Calculated properties

compound, symmetry, case, theory, result
Ru2ZrBa3O9, P63/mmc, -, r²SCAN+DMFT at 600 K, "relative change in resistivity for a tenfold reduction in the assumed scattering rate 6 %; κ_el (DMFT, PM phase, T = 600 K) 0.4 W m⁻¹ K⁻¹; paramagnetic-state power factor at 600 K from dynamical mean-field theory 0.2 μW/(cm K²)"
Co4ZrSc5, P4/mmm, -, r²SCAN+DMFT at 600 K with a fixed double counting, relative change in resistivity for a tenfold reduction in the assumed scattering rate 82 %
CsCl-type ZnMn, -, "double counting: following, bands: r2scan, kelvin: 600", r²SCAN+DMFT at 600 K, "relative change in resistivity for a tenfold reduction in the assumed scattering rate 1 %; paramagnetic-state power factor at 600 K from dynamical mean-field theory 0.4 μW/(cm K²); κ_el (DMFT, PM phase, T = 600 K) 6.6 W m⁻¹ K⁻¹"
AlCo3Mn2, Cmmm, "j: 0.9, double counting: fixed, bands: r2scan, kelvin: 600", r²SCAN+DMFT at 600 K with J = 0.9 eV and a fixed double counting, "relative change in resistivity for a tenfold reduction in the assumed scattering rate 9 %; paramagnetic-state power factor at 600 K from dynamical mean-field theory 1.5 μW/(cm K²); κ_el (DMFT, PM phase, T = 600 K) 9.3 W m⁻¹ K⁻¹"
Fe5Ga3, I4/mmm, -, r²SCAN+DMFT at 600 K with a fixed double counting, "relative change in resistivity for a tenfold reduction in the assumed scattering rate 8 %; paramagnetic-state power factor at 600 K from dynamical mean-field theory 0.3 μW/(cm K²); κ_el (DMFT, PM phase, T = 600 K) 9.8 W m⁻¹ K⁻¹"
Al4GaFe5, P4/mmm, -, r²SCAN+DMFT at 600 K with a fixed double counting, "relative change in resistivity for a tenfold reduction in the assumed scattering rate 21 %; paramagnetic-state power factor at 600 K from dynamical mean-field theory 0.5 μW/(cm K²); κ_el (DMFT, PM phase, T = 600 K) 14.4 W m⁻¹ K⁻¹"
Ni9Mn2Nb, P4/mmm, "double counting: fixed, bands: r2scan, kelvin: 600", r²SCAN+DMFT at 600 K with a fixed double counting, "relative change in resistivity for a tenfold reduction in the assumed scattering rate 11 %; paramagnetic-state power factor at 600 K from dynamical mean-field theory 0.9 μW/(cm K²); κ_el (DMFT, PM phase, T = 600 K) 13.0 W m⁻¹ K⁻¹"
InCu4Mn, P63mc, -, r²SCAN+DMFT at 600 K with a fixed double counting, "relative change in resistivity for a tenfold reduction in the assumed scattering rate 5 %; paramagnetic-state power factor at 600 K from dynamical mean-field theory 11.0 μW/(cm K²); κ_el (DMFT, PM phase, T = 600 K) 13.7 W m⁻¹ K⁻¹"
Pd5Fe4, I4/mmm, "double counting: fixed, bands: pbesol, kelvin: 600", PBEsol+DMFT at 600 K with a fixed double counting, "relative change in resistivity for a tenfold reduction in the assumed scattering rate 7 %; paramagnetic-state power factor at 600 K from dynamical mean-field theory 0.3 μW/(cm K²); κ_el (DMFT, PM phase, T = 600 K) 14.7 W m⁻¹ K⁻¹"
GaCo4Fe, P3m1, "double counting: fixed, bands: r2scan, kelvin: 600", r²SCAN+DMFT at 600 K with a fixed double counting, "relative change in resistivity for a tenfold reduction in the assumed scattering rate 5 %; paramagnetic-state power factor at 600 K from dynamical mean-field theory 0.0 μW/(cm K²); κ_el (DMFT, PM phase, T = 600 K) 11.2 W m⁻¹ K⁻¹"
Al8Mn4Y, I4/mmm, -, r²SCAN+DMFT at 600 K with a fixed double counting, "relative change in resistivity for a tenfold reduction in the assumed scattering rate 33 %; paramagnetic-state power factor at 600 K from dynamical mean-field theory 0.0 μW/(cm K²); κ_el (DMFT, PM phase, T = 600 K) 13.4 W m⁻¹ K⁻¹"
CaEr2Fe4Ge4, Immm, -, r²SCAN+DMFT at 600 K with a fixed double counting, "relative change in resistivity for a tenfold reduction in the assumed scattering rate 5 %; κ_el (DMFT, PM phase, T = 600 K) 6.7 W m⁻¹ K⁻¹"